{"formula": "Al3Ni", "sg": "Pm-3m", "xc": "PBEsol", "DOS within ~0.2 eV of E_F [states/eV per atom]": 0.486, "mean carrier speed at the Fermi energy [10⁵ m/s]": 6.953}
{"formula": "SnPbCr2O8", "sg": "Immm", "xc": "LDA", "DOS within ~0.4 eV of E_F [states/eV per atom]": 0.341, "spin polarization ratio near the Fermi energy [%]": 97.54, "largest single-site spin moment (m_max) [Bohr magnetons]": 1.964}
{"formula": "6H-ZnS", "case": "neutral v_Zn defect (site 3 of 3), 36-atom cell", "xc": "PBEsol", "average outward displacement of the defect's nearest neighbors [angstrom]": -0.085, "maximum host-atom displacement Δr_max [angstrom]": 0.102}
{"formula": "NiAs2", "case": "(111) thin film, about 10 Å thick, with Sb for the outermost As", "xc": "WC", "DOS within ~0.2 eV of E_F [states/eV per atom]": 0.642}
{"formula": "Cs2HF", "sg": "R-3m", "case": "neutral Cs vacancy, 28-atom cell", "xc": "PBEsol", "total magnetic moment per cell [Bohr magnetons]": 1, "largest single-site spin moment (m_max) [Bohr magnetons]": 0.047}
{"formula": "Ti2CN", "sg": "Pmmn", "xc": "SevenNet-0 (machine-learned potential)", "volume [Å³/atom]": 10}
{"formula": "cubic RbBH4", "sg": "F-43m", "case": "(001) surface, 7.0 Å film", "xc": "HSE06", "computed band gap [eV]": 6.7}
{"formula": "MgCd4Se2Te3", "sg": "I-4m2", "case": "(100) surface, 6.7 Å film", "xc": "PBEsol", "surface formation energy [J/m^2]": 0.3}
{"formula": "GeSiO4", "sg": "Pmn21", "case": "(100) surface, 4.2 Å film", "xc": "PBE+D3(BJ)", "EA [eV]": 6.9}
{"formula": "Sc2AlN3", "sg": "Immm", "case": "Sn_Sc defect, 1 in 10", "xc": "PET-OMAD-S (machine-learned potential)", "substitution energy [eV]": 5.0}
{"formula": "Ti3SiO8", "sg": "Immm", "xc": "vdW-DF2", "directional harmonic mean hole mass ⟨1/m_h*⟩⁻¹ [m_e]": 1.899}
{"formula": "GePb2", "sg": "I-4m2", "xc": "PBEsol", "DOS within ~0.4 eV of E_F [states/eV per atom]": 0.277}
{"formula": "Ti2ReRu", "sg": "Fm-3m", "case": "(110) surface, 6.6 Å film", "xc": "PET-OMat-S (machine-learned potential)", "surface formation energy [J/m^2]": 2.7}
{"formula": "LaRu3Si2", "sg": "P6/mmm", "case": "Ba_La defect, 1 in 9", "xc": "PBEsol", "DOS within ~0.4 eV of E_F [states/eV per atom]": 0.556}
{"formula": "ScPO4", "sg": "I-4", "case": "(100) surface, 14.3 Å film", "xc": "PBEsol", "remark": "doubtful: it includes the strain energy of another functional's geometry", "surface formation energy [J/m^2]": 0.9}
{"formula": "SnSi4C5", "sg": "R3m", "case": "neutral v_C defect (site 5 of 5), 30-atom cell", "xc": "PBE", "computed E_LUMO − E_HOMO [eV]": 0.000}